Computed values

SnGeO2 in P4mm by r2SCAN+rVV10 (remark: doubtful: the cell and its end members may not have kept one structure) → energy of mixing from SnO and GeO in the P4/nmm structure 18.02 meV/atom
SnGe3O4 in I4mm by rVV10 (remark: doubtful: the cell and its end members may not have kept one structure) → energy of mixing from SnO and GeO in the P4/nmm structure 5.010 meV/atom